Formula, Symmetry, Method, Result
Zn2Te3O8, C2/c, r²SCAN with spin–orbit coupling, spin splitting of the valence band 0.00 meV; k-linear spin-splitting coefficient of the valence band 0.00 eV Å; conduction band spin-splitting energy 0.00 meV; linear spin-splitting coefficient of the conduction band 0.00 eV Å
ReP3, Pnma, r²SCAN with spin–orbit coupling, spin splitting of the valence band 0.00 meV; k-linear spin-splitting coefficient of the valence band 0.00 eV Å; conduction band spin-splitting energy 0.00 meV; linear spin-splitting coefficient of the conduction band 0.00 eV Å
CHLiO2, C2/c, r²SCAN with spin–orbit coupling, spin splitting of the valence band 0.00 meV; k-linear spin-splitting coefficient of the valence band 0.00 eV Å; conduction band spin-splitting energy 0.00 meV; linear spin-splitting coefficient of the conduction band 0.00 eV Å
Tl6Se2S, C2/m, r²SCAN with spin–orbit coupling, spin splitting of the valence band 0.00 meV; k-linear spin-splitting coefficient of the valence band 0.00 eV Å; conduction band spin-splitting energy 0.00 meV; linear spin-splitting coefficient of the conduction band 0.00 eV Å
Sr3Na3Sb2As, P-62m, r²SCAN with spin–orbit coupling, spin splitting of the valence band 0.00 meV; conduction band spin-splitting energy 0.00 meV
AgRbTe, P63/mmc, r²SCAN with spin–orbit coupling, spin splitting of the valence band 0.00 meV; k-linear spin-splitting coefficient of the valence band 0.00 eV Å; conduction band spin-splitting energy 0.00 meV; linear spin-splitting coefficient of the conduction band 0.00 eV Å
Ga2MgTe4, R-3m, r²SCAN with spin–orbit coupling, spin splitting of the valence band 0.00 meV; k-linear spin-splitting coefficient of the valence band 0.00 eV Å; conduction band spin-splitting energy 0.00 meV; linear spin-splitting coefficient of the conduction band 0.00 eV Å
CaSbO2I, Cmcm, r²SCAN with spin–orbit coupling, spin splitting of the valence band 0.00 meV; k-linear spin-splitting coefficient of the valence band 0.00 eV Å; conduction band spin-splitting energy 0.00 meV; linear spin-splitting coefficient of the conduction band 0.00 eV Å